r²SCAN+rVV10 run on Sr₂MgAg₃Sb₄ (space group No. 115) finished: second-order elastic constant C11 = 83.5 GPa, second-order elastic constant C12 = 43.4 GPa, second-order elastic constant C13 = 39.3 GPa, second-order elastic constant C33 = 99.6 GPa, second-order elastic constant C44 = 22.3 GPa, second-order elastic constant C66 = 14.4 GPa
DFT (r2SCAN) run on HfTaSi2As2 (space group P4mm) finished: optical dielectric constant (real part, 633 nm) = 14, ε2 at 633 nm = 13
hybrid DFT (HSE06) run on RbSrCrO₄ (space group No. 11) finished: calculated Eg = 2.30 eV
DFT (r2SCAN) run on ScGaGe (space group No. 65) finished: average partial charge on scandium by Bader partitioning = 1.44 e, average partial charge on gallium by Bader partitioning = -0.42 e, average partial charge on germanium by Bader partitioning = -1.02 e
DFT (r2SCAN) run on DyCu₄Au (space group No. 216) finished: DOS at the Fermi level (SOC included) = 0.53 per eV per atom
DFT (r2SCAN) run on Sc₆GeS₄ (space group No. 63) finished: 400–700 nm absorption cross section per volume of a sphere in water in the small-particle limit = 30 μm²/μm³, 700–1350 nm absorption cross section per volume of a sphere in water in the small-particle limit = 7.8 μm²/μm³
DFT (r2SCAN) run on Ba₂Ni₂Ga₃ (space group No. 12) finished: second-order elastic constant C46 = 2.9 GPa
r²SCAN+U run on Li₄V(BO₃)₂ (space group No. 58) finished: me* = 0.63 m0
r²SCAN+rVV10 run on C15H14F2N2Si (space group P-1) finished: electron effective mass in a direction tilted 11 degrees from the a axis = 5.1 m0, electron effective mass at 14° from the c axis = 14 m0
DFT (r2SCAN) run on CsGdO₂ (space group No. 194) finished: average Bader volume of Cs = 29.1 Å³, average Bader volume of Gd = 15.3 Å³, average Bader volume of O = 16.0 Å³
r²SCAN+rVV10 run on ordered Hf₀.₇₅Ti₀.₂₅Se₂ (space group No. 166) finished: electron density-of-states effective mass = 1.4 m0, conduction-band effective DOS at 300 K = 4.3e+19 cm^-3, gap to the next-higher conduction band = 0.00 eV, effective mass (holes) = 0.30 m0, density of states effective mass of holes = 0.80 m0, effective DOS Nv (T = 300 K) = 1.8e+19 cm^-3
r²SCAN+rVV10 run on RaSrMgSb₂ (space group No. 36) finished: volume = 36.4 Å^3/atom
DFT (r2SCAN) run on LaNb₂N₃ (space group No. 71) finished: shear modulus μ = 128 GPa, tensile modulus = 324 GPa, Poisson ratio = 0.26, crystal density = 7.71 g/cc, B = 222 GPa, universal elastic anisotropy (AU) = 0.30
hybrid DFT (HSE06) run on RbLiMnBr₄ (space group No. 11) finished: magnitude of the largest Mn magnetic moment within atomic spheres = 4.42 μ_B
DFT (r2SCAN) run on ThPtAl (space group No. 189) finished: incompressibility = 129 GPa
r²SCAN+rVV10 run on NiIn2Se4 (space group P1) finished: average partial charge on nickel by Bader partitioning = 0.65 e, average partial charge on indium by Bader partitioning = 1.10 e, average partial charge on selenium by Bader partitioning = -0.71 e
DFT (r2SCAN) run on MgPt₆Cu (space group No. 225) finished: optical reflectivity R at 450 nm = 65 %, optical reflectivity R at 550 nm = 70 %, optical reflectivity R at 633 nm = 74 %, optical reflectivity R at 650 nm = 74 %
DFT (r2SCAN) run on Ag₂MgSiSe₃S (space group No. 8) finished: electron effective mass along [010] = 0.19 m0, electron effective mass in a direction tilted 5 degrees from the a axis = 0.20 m0, electron effective mass at 5° from c* = 0.22 m0
r²SCAN+rVV10 run on C₁₈H₁₈N₄O₁₀S₂ (space group No. 2) finished: average partial charge on carbon by Bader partitioning = 0.04 e, average partial charge on hydrogen by Bader partitioning = 0.25 e, average partial charge on oxygen by Bader partitioning = -1.04 e, average partial charge on nitrogen by Bader partitioning = -0.41 e, average partial charge on sulfur by Bader partitioning = 3.42 e
r²SCAN+U shifted to the HSE06 gap run on TiW3(PO4)6 (space group P1) finished: calculated absorption edge offset above Eg = 0.06 eV, threshold energy for direct absorption of 10 per micrometer = 3.78 eV, direct optical absorption coefficient α at λ = 589 nm = 0.95 per μm, ideal solar cell efficiency η (thickness L = 0.5 μm, direct absorption) = 23.5 %
DFT (r2SCAN) run on SrHf₃N₄ (space group No. 194) finished: plasma frequency = 4.61 eV, root-mean-square Fermi velocity = 7.06 ×10⁵ m/s, interconnect figure of merit ρλ = 17.1 ×10⁻¹⁶ Ω m², minimum plasma frequency = 3.98 eV, maximum plasma energy ħω_p = 4.90 eV, product of bulk resistivity and mean free path (ρ0λ) along the optimal axis = 14.9 ×10⁻¹⁶ Ω m²
r²SCAN+rVV10 run on Ce₃IrI₃ (space group No. 214) finished: calculated Eg = 0.00 eV
r²SCAN+U run on Li₅VO(PO₄)₂ (space group No. 72) finished: opposite-spin valence band edge below the VBM = 1.99 eV, energy separation between the spin-up and spin-down conduction band minima = 1.21 eV
DFT (r2SCAN) run on HfTi₂Zn₃ (space group No. 164) finished: optical reflectivity R at 450 nm = 47 %, optical reflectivity R at 550 nm = 54 %, optical reflectivity R at 633 nm = 56 %, optical reflectivity R at 650 nm = 56 %
r²SCAN+rVV10 run on Fr₂NpO₃ (space group No. 36) finished: magnetic moment = 0.00 μ_B/atom
DFT (r2SCAN) run on CaY₃Ag₄ (space group No. 123) finished: average partial charge on calcium by Bader partitioning = 1.33 e, average partial charge on yttrium by Bader partitioning = 1.60 e, average partial charge on silver by Bader partitioning = -1.53 e
DFT (r2SCAN) run on Hf₄Fe₃Cu (space group No. 123) finished: ħω_p (intraband, unscreened) = 3.65 eV, smallest principal Drude plasma energy ħω_p = 2.65 eV, lowest-energy plasmon = 15.87 eV, solar-weighted absorptance of an optically thick sample = 46 %, visible transmittance T_vis at a film thickness of 10 nm = 26 %, spectral width of the hyperbolic regime = 0.00 eV
r²SCAN shifted to the HSE06 gap run on Cu₂F₅ (space group No. 15) finished: refractive index at 589 nm for light polarized at 5° to a = 0.05, nb(589 nm) = 1.88, refractive index at 589 nm for light polarized nearly perpendicular to the ab plane = 2.14
DFT (r2SCAN) run on inverse Heusler Mn2RhGa (space group F-43m) finished: imaginary part of the dielectric constant due to interband transitions at 3 eV = 17, imaginary part of the dielectric constant due to interband transitions at 5 eV = 6.4
r²SCAN shifted to the HSE06 gap run on monoclinic Cu2SiS3 (space group Cc) finished: refractive index at 589 nm at 17° to the c axis = 2.93, nb(589 nm) = 3.07, refractive index at 589 nm for light polarized at 47° to a = 3.10
DFT (r2SCAN) run on Lu4Ir7Ge6 (space group Im-3m) finished: imaginary part of the dielectric constant due to interband transitions at 0.5 eV = 16, imaginary part of the dielectric constant due to interband transitions at 0.75 eV = 9.8, imaginary part of the dielectric constant due to interband transitions at 1 eV = 9.8, imaginary part of the dielectric constant due to interband transitions at 1.25 eV = 10, imaginary part of the dielectric constant due to interband transitions at 1.5 eV = 12, imaginary part of the dielectric constant due to interband transitions at 2 eV = 16
r²SCAN+rVV10 shifted to the HSE06 gap run on C₈H₁₈N₂O₄ (space group No. 12) finished: nb(589 nm) = 1.51, refractive index at 589 nm for light polarized at 31° to a = 1.58, refractive index at 589 nm at 43° to the c axis = 1.64